- α-quartz SiO2 [P3_221, #154], hydrogen interstitial, charge -1, C1 symmetry, local vibrational mode: the 2nd highest of 3, a bend or wag of H across its bond to Si: r2SCAN (remark: may lie within the host's longitudinal optical band) harmonic isotopic shift on replacing a nearby ¹⁶O with ¹⁸O -9.5 1/cm